{"compound": "K3Cu3P2", "space_group": "R-3m", "system": "at 1 GPa", "method": "hybrid DFT (HSE06)", "lowest optical phonon at the zone centre (negative if imaginary) [cm⁻¹]": 83.97}
{"compound": "titanium tin telluride TiSnTe4", "space_group": "P3m1", "method": "rVV10", "lowest optical phonon at the zone centre (negative if imaginary) [cm⁻¹]": 15.02}